Calculated properties

r2SCAN run on Na2HgSnSSe3 [Cm] finished: calculated smallest direct gap = 1.141 eV
HSE06 run on K3Ag2AuAs2 [C2/m], +2.4% biaxial strain in the (001) plane, other dimensions held finished: calculated energy band gap = 1.70 eV
LDA (VWN) run on Rb3NiH6 [Fm-3m] finished: density of electronic states g(E) within roughly 0.2 eV on either side of the Fermi level = 0.306 states/eV per atom
PBEsol+DMFT run on CrRuFeGa [F-43m] finished: maximum long-time d-shell magnetic moment in the paramagnetic phase = 1.424 Bohr magnetons, largest instantaneous d-shell moment m_inst = 2.378 Bohr magnetons, quasiparticle mass enhancement = 2.413
MACE-MPA-0 (machine-learned potential) run on CaMnPH [P6_3mc] (remark: not the ground state) finished: mean atomic volume = 16.8 Å^3/atom
PET-OMAD-S (machine-learned potential) run on W2Pt2AlCu [P2_1/m], -2% isotropic strain within the (001) plane finished: mean atomic volume = 14.2 Å^3/atom
PBEsol run on CrPd8 [I4/mmm], ferromagnetic (001) planes stacked antiferromagnetically finished: unit-cell parameter a = 8.187 Å, lattice parameter c = 3.847 Å, mass density = 11.64 g/cc, mean nearest-neighbour distance = 2.688 Å
r2SCAN run on CdSnO3 [R32], R3 order with 75% unlike pairs finished: mass density = 7.191 g/cc, mean nearest-neighbour distance = 2.106 Å; vs expt.: CdSnO3 (perovskite type, Pnma): density 7.615 g/cm³ (X-ray cell volume)
SCAN run on NaGaSbH [P63mc] finished: calculated smallest direct gap = 1.086 eV
PBEsol run on WCu7 [Fm-3m] finished: Poisson's ratio from the Hill-averaged bulk and shear moduli = 0.353, isotropic aggregate VP = 4.926 km s⁻¹, speed of sound (shear waves, polycrystal) = 2.349 km s⁻¹, θD from the mean sound velocity = 342.8 K
PET-OMat-S (machine-learned potential) run on FeZnSn2O6 [R3] finished: mean atomic volume = 12.1 Å^3/atom
LDA run on BaAg2SnSSe3 [Cm] (remark: doubtful: it includes the strain energy of another functional's geometry) finished: ΔEf = -0.69 eV atom⁻¹